First-principles data

[r2SCAN+rVV10] lone Cu atom adsorbed on Al(111) with both in-plane lattice constants expanded by 1.5% (remark: not checked against measurements): adatom migration barrier for hopping in the most favourable direction = 0.031 eV, exchange-mechanism migration barrier of the adatom at the surface = 0.473 eV
[PBEsol ΔSCF on r2SCAN+rVV10 geometries] bare Cu(110) slab, N atom (in NH2; bonded to 2 H, and to 2 Cu of the surface; one of 2 alike) of the adsorbed product of the step N2H4 → NH2* + NH2* (N2H4 dissociates at its N-N bond), adsorbed at a surface density of 0.93 × 10¹⁴ per cm² (remark: the product may have lower forms): BE(N 1s) relative to the Fermi edge with single-line experimental calibration = 397.80 eV
[r2SCAN ΔSCF on r2SCAN+rVV10 geometries] hexagonal La2O3(0001) hydroxylated to 10.0 OH groups/nm², O atom (bonded to H and C, and to La of the surface; donating an H bond to O) of intact adsorbed hexafluoroacetylacetone (enol), adsorbed at a surface density of 0.83 × 10¹⁴ per cm² (remark: not checked against measurements; one of several forms of this termination; the surface is metastable, as it has a lower form; a bond of the surface opens): initial-state part of the O 1s shift (relative to O bonded to H and C in gaseous Hhfac) = -3.02 eV
[r2SCAN+rVV10] self-standing CeO2(111) film of 5 cationic layers derived from the bulk Fm-3m fluorite structure, with 1 × (2 N in place of 3 O) per side per cell, in-plane cell area 51 Å² (remark: not checked against measurements): ECN of cation layer 1 from each surface, averaged over the two sides = 5.9, ECN of cation layer 2 from each surface, averaged over the two sides = 7.9, ECN of cation layer 3 from each surface, averaged over the two sides = 8.0
[ωB97X-D3(BJ)] the gas-phase ligand exchange PtH(CH3)2Cp + AlH3 → PtH2(CH3)Cp + AlH2(CH3): ΔS_rxn at 298 K and 1 bar = 21.3 J/(mol K), ZPE correction to ΔH_rxn = 1.9 kJ/mol
[HSE06 on r2SCAN geometries] amorphous In-Ga-Zn-O (In:Ga:Zn = 1:4:1), Zn atom (bonded to 4 O; 2.86 Å from the defect) at an O vacancy holding two H (charge +2; as one H on metal and a hydroxyl; the missing O was bonded to 3 Ga; nearest metals Ga at 1.5 Å, Zn at 2.9 Å, Ga at 3.0 Å, Ga at 3.0 Å and Ga at 3.0 Å) (remark: such values missed their lab check; a learned potential made the glass; includes a lasting rearrangement of the glass): C_Q (e²qQ/h) of ⁶⁷Zn = 8.8 MHz
[PBEsol ΔSCF on r2SCAN+rVV10 geometries] Ge(100)-(2×1), with one OH and one H on each dimer, and every OH on the same side of the row, F atom (bonded to Ge of the surface; F-surface Ge 1.74 Å) of reacted ClF3 (split into ClF (with no bond to the surface) and 2 × F (on Ge)), coverage 0.78 per nm² (remark: other products may be lower): E_B(F 1s) (adsorbate-free surface E_vac = 0, calibrated to one experimental line) = 688.82 eV
[DFT (r2SCAN)] amorphous In-Ga-Zn oxide (In:Ga:Zn = 1:3:6), O atom (bonded to 1 Ga and 3 Zn; 3.17 Å from the defect) at interstitial H (charge -1; as a hydroxyl; nearest metals Zn at 2.6 Å, Zn at 2.6 Å, Zn at 2.6 Å, Ga at 2.6 Å and Zn at 2.8 Å) (remark: not checked against measurements; a learned potential made the glass; it may ionize in a larger cell; metals trap two of the electrons, and in HSE06 such forms are almost never as stable as charge +1; includes a lasting rearrangement of the glass; without the cell's charged background, about 0.2 eV higher per unit of positive charge; with the core hole its sign may differ): O 1s binding energy shift without final-state effects, relative to the O average in the defect-free film = -0.05 eV, defect-induced initial-state shift in the O 1s binding energy of the same atom = -0.34 eV
[ωB97M-V//ωB97X-D3(BJ)] gas-phase dissociative electron attachment e⁻ + Se(OH)(OtBu) → Se(OtBu) + OH⁻ (remark: not checked against measurements): minimum energy thermochemically required for the reaction at 0 K = 1.13 eV
[rev-vdW-DF2] bare monoclinic ZrO2(-111) substrate, ordered monolayer of the thiol C6HF5S (R-SH → RS* + H*, R = pentafluorophenyl, H* on a surface anion), coverage 3.38 molecules nm⁻², 3 per surface cell (remark: this kind of calculation missed its lab check; such tilts were far too large): mean chain tilt from the substrate normal = 43 °
[ωB97X-D3(BJ)] MoHF5 + BH3 → MoH2F4 + BH2F (gas-phase ligand exchange) (remark: a species has a lower, rearranged form): newly formed Mo–H bond distance in product 1 = 1.64 Å, Mayer bond order of the new Mo-H bond in the first product = 0.93, first product's Hirshfeld charge on molybdenum = 0.96 e
[hybrid DFT (HSE06)] α-quartz GeO2 (space group P3121), Hf on Ge's site next to Hf on Ge's site, charge +1, spin 1/2, about C1 symmetry, nucleus: Hf with 5 O at 1.92 to 2.28 Å, part of the defect, 2.13 Å from the atom with the most spin (remark: a lower, rearranged state exists; the isotropic part lacks core polarization): ¹⁷⁷Hf Fermi contact hyperfine interaction = -30.1 MHz, ¹⁷⁷Hf anisotropic hyperfine parameter b (A∥ = a + 2b) = -0.54 MHz